DFT results

Within r²SCAN+rVV10, Ti2S2SeTe in P3m1, no. 156 is found to have an enthalpy of formation of -1.3 eV atom⁻¹.